DFT results

At the DFT-r2SCAN level, Ca/Hf co-substituted wurtzite AlN with cation-site fractions of 16.7% Ca and 16.7% Hf ((0001) film at 0% biaxial strain, one quasi-random Al32Ca8Hf8N48 cell) (remark: the same calculation in r2SCAN+rVV10 missed its lab check) shows an electromechanical coupling kt² of 9.2 %. According to r2SCAN+rVV10, wurtzite AlN with Mg on 16.7% of the cation sites and Zr on 16.7% of the cation sites (stress-free, one quasi-random Al32Mg8Zr8N48 cell) (remark: this method missed its lab check) has an electromechanical coupling kt² of 17.5 %. According to DFT-PBEsol, Mg/O co-substituted wurtzite AlN (8.33% of cation sites Mg, 8.33% of anion sites O) (stress-free, one quasi-random Al44Mg4N44O4 cell) (remark: the same calculation in r2SCAN+rVV10 missed its lab check) has an electromechanical coupling kt² of 9.0 %. According to DFT-HSE06, gadolinium-doped wurtzite GaN (33.3% of cation sites) (stress-free, one quasi-random Ga32Gd16N48 cell) (remark: not checked against measurements) has an electromechanical coupling kt² of 7.7 %. At the DFT-r2SCAN level, wurtzite ZnO with Cd on 25% of the cation sites ((0001) film at +2% biaxial strain, one quasi-random Zn36Cd12O48 cell) (remark: not checked against measurements) shows an electromechanical coupling kt² of 16.8 %. At the DFT-HSE06 level, yttrium-doped wurtzite Al₀.₆₇Sc₀.₃₃N (16.7% of cation sites) (stress-free, one quasi-random Al24Sc16Y8N48 cell) (remark: the same calculation in r2SCAN+rVV10 missed its lab check) shows an electromechanical coupling kt² of 27.7 %. According to DFT-HSE06, hexagonal wurtzite ZnO with 2.08% anion-site S doping (stress-free, Zn48O47S cell) (remark: not checked against measurements) has an electromechanical coupling kt² of 6.9 %. According to DFT (LDA), wurtzite AlN with Sc on 33.3% of the cation sites, with the dopants filling adjacent basal planes in turn (stress-free, Al32Sc16N48 cell) (remark: the same calculation in r2SCAN+rVV10 missed its lab check) has an electromechanical coupling kt² of 11.2 %. According to DFT-r2SCAN, Ca/Ti co-substituted wurtzite Al₀.₆₇Sc₀.₃₃N with cation-site fractions of 4.17% Ca and 4.17% Ti (stress-free, one quasi-random Al28Sc16Ti2Ca2N48 cell) (remark: the same calculation in r2SCAN+rVV10 missed its lab check) has an electromechanical coupling kt² of 20.6 %. At the DFT (LDA) level, wurtzite AlN with 41.7% Sc on the cation sublattice, the Sc atoms occupying only every other basal plane (stress-free, Al28Sc20N48 cell) (remark: the same calculation in r2SCAN+rVV10 missed its lab check) shows an electromechanical coupling kt² of 19.5 %. According to DFT (LDA), strontium-doped wurtzite ZnO (8.33% of cation sites) (stress-free, one quasi-random Zn44Sr4O48 cell) (remark: not checked against measurements) has an electromechanical coupling kt² of 9.0 %. According to DFT-PBEsol, Mg/Ti co-substituted wurtzite GaN with cation-site fractions of 8.33% Mg and 8.33% Ti (stress-free, one quasi-random Ga40Mg4Ti4N48 cell) (remark: not checked against measurements) has an electromechanical coupling kt² of 2.5 %.